DFT results

compound & space group & case & theory & remark & electron effective mass m* [m0] \\
\hline
TlPF$_6$ & #148 & - & r²SCAN+SOC & - & 0.99 \\
SrZrP$_2$O$_8$ & #12 & - & PBEsol+U & - & 1.79 \\
Cd$_2$Ge$_2$P$_3$As & #5 & - & LDA & - & 0.04 \\
Ca$_2$Na$_2$SeTeF$_2$ & #99 & - & r²SCAN+rVV10 & - & 0.35 \\
CaMnS$_2$O$_8$ & #12 & - & AM05+U+SOC & doubtful & 0.54 \\
AuScS$_2$ & #166 & - & PBEsol & doubtful & 0.38 \\
MgWO$_4$ & #88 & - & HSE06 & - & 1.19 \\
AlPOTe$_2$Se & #1 & - & mBEEF & - & 0.99 \\
La$_2$Te$_3$ & #167 & - & AM05 & - & 0.88 \\
Sr3CdC4N8 & R-3m & - & TASK & - & 0.61 \\
AgCuZnSiTeSe$_3$ & #1 & - & LDA & - & 0.08 \\
SrAsH & #11 & - & rSCAN & - & 0.41 \\
Sr$_3$BSbO$_3$ & #194 & - & r²SCAN & - & 0.79 \\
CuAu-ordered Ga$_{0.5}$Al$_{0.5}$N & #115 & at p = 4 GPa & LDA & - & 0.30 \\
MgCd$_2$S$_3$ & #156 & +3.6% (0001) biaxial strain & GLLB-SC & - & 0.21 \\
LuAuO2 & P63/mmc & - & PBEsol & - & 0.61 \\
MgZn$_2$F$_6$ & #162 & - & r²SCAN+D4 & - & 0.50 \\
MgNb$_2$O$_6$ & #38 & - & PBEsol+U & doubtful & 1.67 \\
Ca$_4$O$_3$F$_2$ & #12 & - & r²SCAN+D4 & - & 0.56 \\
CaInO$_2$Br & #12 & - & PBEsol & - & 0.33 \\
In$_3$AsS$_2$Se$_4$ & #8 & - & HSE06+D3(BJ) & - & 0.43 \\
half-Heusler TaPtGa & - & - & SCAN & - & 0.22 \\
Sr3BN3 & P4/mmm & - & r²SCAN & - & 0.32 \\
BaSe2Te & Cc & - & HSE06 & doubtful: it relaxed to a cell whose proportions differ from the given one's by over 8% & 0.54 \\